First-principles data

Formula	Space group	System	Functional	Remark	Result
CuSnO₃	Pnma	-	PBEsol+SOC	-	average DOS within approximately ±0.4 eV of the Fermi level 0.530 states/eV per atom; highest spin magnetic moment among all atomic sites 0.591 μ_B; largest single-atom μ_orb (magnitude) 0.097 μ_B
CsK3S2	P-4m2	-	DFT (r2SCAN)	-	hole eff. mass (directional harmonic avg.) 2.294 mₑ
Ca₂CdWO₆	R3	-	PET-OMat-S (machine-learned potential)	-	second-order elastic constant C44 36.24 GPa; ν (Hill average) 0.331; v_L (polycrystal) 5.299 km s⁻¹; transverse sound velocity v_t of the polycrystalline aggregate 2.661 km s⁻¹; Debye temperature Θ_D from the average sound velocity 370.9 K
Mg₂AgZn₃	R3̄m	-	DFT (r2SCAN)	-	volumetric mass density 5.860 g/cm^3; nearest-neighbor distance averaged over all atoms 2.731 Å; cell parameter a 5.139 Å; cell parameter along the c axis 13.10 Å; mean Ag-site bond distance (CN = 6) 2.640 Å
Y4RuCo	I422	-	DFT-PBEsol	-	average DOS within approximately ±0.2 eV of the Fermi level 1.163 states/eV per atom; polycrystalline shear modulus in the Voigt-Reuss-Hill approximation 13.27 GPa; E_Hill 37.62 GPa; second-order elastic constant C11 127.9 GPa; second-order elastic constant C12 66.13 GPa; second-order elastic constant C13 45.60 GPa
Cs2TeCl4I2	I4/mmm	at 4.5 GPa	hybrid DFT (HSE06)	-	computed band gap 1.8 eV
H₂SeCl	P1	-	optB86b-vdW	-	V/N 19 Å³/atom
BaAgBiTe₃	P2₁/m	-	r²SCANh	-	computed direct band gap 1.461 eV
GaTaO₄	C2/m	-	DFT-PBEsol	-	compression modulus 189 GPa
Ga₂Ge₂O₇	C2/m	-	DFT-PBEsol	-	lowest zone-center optical phonon frequency (negative if imaginary) -26.80 cm⁻¹; mean clamped-ion dielectric constant 3.922; mean long-wavelength refractive index 1.980
SnTe	Pnma	pressurized to 4 GPa	r²SCAN+rVV10	-	lowest zone-center optical phonon frequency (negative if imaginary) 25.85 cm⁻¹
Al₃PAs₂	Imm2	(001) biaxial strain, ε = +1.5%	DFT-PBEsol	without LO-TO splitting	highest phonon wavenumber at q = 0 (without LO–TO splitting) 410 cm⁻¹
TiAuZnAl	F4̄3m	-	DFT (r2SCAN)	-	V/N 16 Å³/atom
ZnCdSSe	Cm	(001) biaxial strain, ε = -0.5%	DFT (r2SCAN)	-	V/N 24 Å³/atom
SrCdCu₄O₆	Pmm2	(001) biaxial strain, ε = +2.4%	r²SCAN+D3(BJ)	-	computed band gap 0.0 eV
Zr₆NiGa₂	P6̄2m	-	PET-MAD-S 1.6 (machine-learned potential)	without LO-TO splitting	highest phonon wavenumber at q = 0 (without LO–TO splitting) 215 cm⁻¹